{"formula": "α-quartz SiO2(0001) with 9.7 F per nm²", "case": "O atom (bonded to H and C, and to Si of the surface; donating an H bond to F) of intact adsorbed MeOH, surface coverage 0.70 nm⁻²", "xc": "r2SCAN+rVV10", "bond length d(O-H) [Å]": 0.97, "bond length d(O-C) [Å]": 1.44, "d(O–Si_surf) [Å]": 2.11, "r(H···F) as hydrogen-bond donor [Å]": 1.98, "height z (z = 0 at the top heavy atom of the adsorbate-free surface) [Å]": 0.5}